Simulation summary

dielectric-dependent r2SCAN hybrid on r2SCAN geometries run on zinc monoxide (space group P6₃mc), 90° Shockley partial on (0001), b = 1/3⟨1-100⟩, line direction ⟨11-20⟩, slip plane (0001), lowest-energy core structure found, dislocation dipole array with core separation 15 Å (remark: not checked against measurements; the cell has little or no gap, so it may not be converged; a split core, whose energy depends on the cell; an electronic state is unsure) finished: total energy per unit length of dislocation line, E_core + E_el + E_SF, O/Zn core average = 0.834 eV/Å
B2GP-PLYP-D3(BJ)//ωB97X-D3(BJ) run on gas-phase reaction e + Sn(NH₂)₄ → NH₂⁺ + Sn(NH₂)₃ + 2e (remark: not checked against measurements) finished: E_th (thermochemical, 0 K) = 14.17 eV